{"compound": "β-trisilicon tetranitride", "system": "hydrogen–oxygen defect pair (H(i)–O(N)), N site in a shell of 3 Si, mean radius 1.74 Å, charge states -1 and -2 with net moments of 1 μB and 0 μB respectively, the -1 state being metastable", "method": "HSE06", "remark": "one charge is never the lowest (negative U); it has rearranged away from the named sites; the pair isn't bound at some charges", "(-/2-) charge transition level above the VBM [eV]": 3.90, "(-/2-) charge transition level below the CBM [eV]": 1.86}
{"compound": "HfZrO4", "space_group": "Cmmm", "system": "Pt on Zr's site", "method": "G0W0 from r2SCAN + r2SCAN relaxation energies", "remark": "spin-orbit coupling matters here, and is left out; less sure for a partly filled d or f shell; the host's gap may be too narrow; not converged with the cell's size; not checked against measurements", "(+/0) charge transition level above the VBM [eV]": 0.92, "(2-/4-) charge transition level above the VBM [eV]": 4.00}
{"compound": "ordered inverse spinel dizinc stannate", "space_group": "P4122, #91", "system": "molybdenum interstitial (Mo(i))", "method": "DD-RSH-CAM", "remark": "a lower state may be missing; the guest may have taken a host atom's site; less sure for a partly filled d or f shell; the host's gap may be too wide; this method missed its lab check", "(4+/3+) charge transition level above the VBM [eV]": 2.65, "(4+/3+) charge transition level below the CBM [eV]": 2.13}
{"compound": "orthorhombic strontium bismuth tantalum oxide", "space_group": "Cmc21, #36", "system": "fluorine interstitial (F(i))", "method": "DD-RSH-CAM", "remark": "a lower state may be missing; the guest may have taken a host atom's site; this method missed its lab check", "(4+/+) charge transition level above the VBM [eV]": 1.57, "(4+/+) charge transition level below the CBM [eV]": 2.86, "(+/-) charge transition level above the VBM [eV]": 2.11, "(+/-) charge transition level below the CBM [eV]": 2.32}
{"compound": "luzonite-type AlAs4Ga3", "system": "substitutional titanium on the aluminum site (Ti(Al)), atomically ordered alloy", "method": "r2SCAN with HSE06 band edges", "remark": "less sure for a partly filled d or f shell; this method missed its lab check", "(+/0) charge transition level above the VBM [eV]": 0.69, "(+/0) charge transition level below the CBM [eV]": 0.98, "(0/-) charge transition level above the VBM [eV]": 1.31, "(0/-) charge transition level below the CBM [eV]": 0.36}
{"compound": "wurtzite aluminium nitride", "space_group": "P63mc, #186", "system": "substitutional strontium on the aluminum site (Sr(Al)), N↑ − N↓ equivalent to 1 μB at q = 0 and 0 μB at q = -1", "method": "HSE06", "(0/-) charge transition level above the VBM [eV]": 1.29, "(0/-) charge transition level below the CBM [eV]": 4.30}
{"compound": "an adatom of Sn on free-standing monolayer 1T-PtSe2", "method": "HSE06", "remark": "a charge is only barely stable; such values missed their lab check", "(2+/+) charge transition level above the VBM [eV]": 0.08, "(2+/+) charge transition level below the CBM [eV]": 1.90, "ε(+2/+1) − E_vac [eV]": -6.05, "(0/-) charge transition level above the VBM [eV]": 1.93, "(0/-) charge transition level below the CBM [eV]": 0.04, "ε(0/-1) − E_vac [eV]": -4.20}
{"compound": "tetragonal perovskite lead(II) titanate", "system": "substitutional barium on the titanium site (Ba(Ti))", "method": "DD-RSH-CAM", "(0/2-) charge transition level above the VBM [eV]": 0.87, "(0/2-) charge transition level below the CBM [eV]": 2.99}
{"compound": "rutile titanium(IV) oxide", "space_group": "P42/mnm, #136", "system": "substitutional rhenium on the titanium site (Re(Ti)), net magnetization 2 μB (q = +1), 3 μB (q = 0), metastable geometry for q = +1", "method": "HSE06", "remark": "depends on the cell's size", "(+/0) charge transition level above the VBM [eV]": 2.33, "(+/0) charge transition level below the CBM [eV]": 1.09}
{"compound": "wurtzite gallium mononitride", "space_group": "P63mc, #186", "system": "phosphorus–aluminum defect pair (P(N)–Al(Ga)), N↑ − N↓ equivalent to 1 μB at q = +1 and 0 μB at q = 0", "method": "HISS", "remark": "the pair isn't bound at some charges; this method missed its lab check", "(+/0) charge transition level above the VBM [eV]": 0.40, "(+/0) charge transition level below the CBM [eV]": 3.66}
{"compound": "an extra Mo atom in amorphous TeO2", "system": "mean over cells' lowest sites", "method": "HSE06 on r2SCAN geometries", "remark": "not checked against measurements; a learned potential made the glass; a charge between them is left out, as it didn't stay on the guest", "(3+/0) charge transition level above the VBM [eV]": 1.97}
{"compound": "ferroelectric lithium metatantalate", "system": "substitutional gold on the tantalum site (Au(Ta))", "method": "r2SCAN with HSE06 band edges", "remark": "spin-orbit coupling matters here, and is left out; less sure for a partly filled d or f shell; a charge may not be stable; the host's gap is unsure", "(+/0) charge transition level above the VBM [eV]": 0.97, "(+/0) charge transition level below the CBM [eV]": 4.47, "(0/-) charge transition level above the VBM [eV]": 2.73, "(0/-) charge transition level below the CBM [eV]": 2.71, "(-/2-) charge transition level above the VBM [eV]": 2.87, "(-/2-) charge transition level below the CBM [eV]": 2.57}
{"compound": "AlSb", "space_group": "No. 216", "system": "aluminum-site bismuth", "method": "r2SCAN+rVV10 with HSE06 band edges", "remark": "spin-orbit coupling matters here, and is left out", "(+/0) charge transition level above the VBM [eV]": 0.73, "(+/0) charge transition level below the CBM [eV]": 1.03}
{"compound": "galena (lead monosulfide)", "space_group": "Fm-3m, #225", "system": "substitutional iridium on the lead site (Ir(Pb))", "method": "HSE06 + a hydrogenic model with r2SCAN's band mass", "remark": "spin-orbit coupling matters here, and is left out; less sure for a partly filled d or f shell; this method missed its lab check", "(+/0) charge transition level above the VBM [eV]": 0.80, "(+/0) charge transition level below the CBM [eV]": 0.00}
{"compound": "MgO2Zn", "space_group": "Pmc21, #26", "system": "substitutional sodium on the zinc site (Na(Zn)), atomically ordered alloy", "method": "HSE06", "remark": "a charge may not be stable; the host's gap may be too narrow; not checked against measurements", "(+/0) charge transition level above the VBM [eV]": 0.08, "(+/0) charge transition level below the CBM [eV]": 3.78}
{"compound": "rhombohedral yttrium oxide fluoride", "space_group": "R-3m, #166", "system": "substitutional rhenium on the yttrium site (Re(Y))", "method": "HSE06", "remark": "spin-orbit coupling matters here, and is left out; less sure for a partly filled d or f shell; the host's gap may be too narrow", "(2-/3-) charge transition level above the VBM [eV]": 5.90, "(2-/3-) charge transition level below the CBM [eV]": 0.74}